Simulation summary

Calculations on orthorhombic YSc2In2N5 in Amm2, #38 with SCAN (remark: doubtful: it includes the strain energy of another functional's geometry) yield an enthalpy of formation of -1.20 eV/atom.
With PET-OMAD-S+D3(BJ) (machine-learned potential), we obtain for Al3Ga3As4Sb2 in Cm an enthalpy of formation of -0.21 eV/atom.
Calculations on monoclinic Co3Ni in P2/m, #10 with WC (remark: doubtful: it includes the strain energy of another functional's geometry) yield an enthalpy of formation of -0.01 eV/atom.
Calculations on trigonal GaAlSb2 in P3m1, #156 with PBE yield an enthalpy of formation of -0.16 eV/atom.